Computed values

crystal & system & theory & remark & result \\
\hline
reaction intermediate for Si–O bond cleavage by F⁻ in Si(OH)F2-OSiH3 (SiO2 cluster model) in aqueous solution & 1 further explicit water, etchant at 1 mol/L, associative path; at this point: adduct & ωB97M-V/SMD//B3LYP-D4 & - & Si–O(leaving group) Wiberg bond index 0.65; q_IAO(central Si) 2.00 e; IAO-derived partial atomic charge on the O being displaced -1.01 e \\
reaction Ir(acac)2* + H* → Ir(acac)* + Hacac* on Al/Ir-terminated IrAl(110) & Hacac: acetylacetone (enol), acac: acetylacetonate & optB88-vdW//rev-vdW-DF2 & this method puts whole depositions too far uphill & ΔEr (each adsorbed species calculated separately) 0.25 eV \\
reaction 3 Mo(s) + SiH4(g) → Mo3Si(s) + 2 H2(g) & - & optB88-vdW//rev-vdW-DF2 & not checked against measurements & ΔE_elec of reaction -1.19 eV; free energy change of the reaction at 200 °C, 1 bar of each gas -1.69 eV; free energy change of the reaction at 300 °C, 1 bar of each gas -1.78 eV; free energy change of the reaction at 400 °C, 1 bar of each gas -1.88 eV \\
SiO2 on polar-face Al0.25Ga0.75N & N atom (bonded to 4 Ga at 1.94 to 2.06 Å; 0.6 Å into the Al0.25Ga0.75N from the interface at the N face (000-1) of Al0.25Ga0.75N) in a stack & HSE06 ΔSCF & atoms' shifts narrowly missed their lab check; one small model of the interface & N 1s binding energy shift relative to the average inside the Al0.25Ga0.75N layer 0.34 eV \\